{"formula": "NaAl2BiO6", "sg": "R3", "xc": "TM", "formation energy [eV/atom]": -2.13}
{"formula": "ordered Ir2PdIn0.5Ga2.5", "sg": "No. 139", "xc": "AM05", "density of states within about 0.4 eV of the Fermi level [states/eV per atom]": 0.288}
{"formula": "ordered Mg0.8Zn0.2Se", "sg": "No. 166", "xc": "DFT (PBEsol)", "hole mass (harmonic mean over directions) [m_e]": 0.577, "shear modulus (Hill average) [GPa]": 41.03, "Young's modulus (Hill average) [GPa]": 102.4, "elastic constant C11 [GPa]": 122.6, "elastic constant C12 [GPa]": 42.22}
{"formula": "LiAg2La3O6", "sg": "C2/m", "xc": "AM05", "electron effective mass [m_e]": 0.77}
{"formula": "TaTi2AlB8", "sg": "No. 191", "xc": "DFT (PBEsol)", "lowest optical phonon at the zone centre (negative if imaginary) [cm⁻¹]": 133.2, "resistivity from phonons at 300 K (in the basal plane) [μΩ cm]": 12.56, "resistivity from phonons at 300 K (along c) [μΩ cm]": 20.27, "electron-phonon coupling constant λ": 0.287, "electrons' mean free path at 300 K [nm]": 12.69}
{"formula": "RuPtO4", "sg": "No. 65", "xc": "optB86b-vdW", "magnetic moment [μB/atom]": 0.07}
{"formula": "CoGeSi", "sg": "No. 11", "xc": "DFT (PBEsol)", "density [g/cm³]": 6.616, "mean distance to the nearest neighbour [Å]": 2.324, "lattice constant a [Å]": 4.621, "lattice constant b [Å]": 3.871, "lattice constant c [Å]": 4.765, "β of the conventional cell [°]": 109.9}
{"formula": "ZrSe", "sg": "P4/nmm", "case": "on the lattice of ZrS", "xc": "HSE06 hybrid DFT", "density of states within about 0.2 eV of the Fermi level [states/eV per atom]": 0.541, "mean Fermi velocity [10⁵ m/s]": 4.761}
{"formula": "InAl5As6", "sg": "No. 21", "xc": "optPBE-vdW", "hole mass (harmonic mean over directions) [m_e]": 0.246}
{"formula": "Cu2ZnSnSe4", "sg": "I-42m", "case": "-2% biaxial strain in the (110) plane", "xc": "r2SCAN meta-GGA", "strain normal to the (110) plane [%]": 1.689}
{"formula": "In2Al2NP3", "sg": "No. 38", "case": "under biaxial strain of -1.5% in the (001) plane", "xc": "r2SCAN meta-GGA", "lattice constant a [Å]": 3.832, "lattice constant b [Å]": 7.521, "lattice constant c [Å]": 10.98, "density [g/cm³]": 4.099, "mean distance to the nearest neighbour [Å]": 2.212, "shortest distance from Al to its first shell of neighbours [Å]": 1.940}
{"formula": "AuCu4In2Sn", "sg": "Pmm2", "xc": "DFT (PBEsol)", "density of states within about 0.4 eV of the Fermi level [states/eV per atom]": 0.376, "highest zone-centre vibration of the computed cell [cm⁻¹]": 253.9}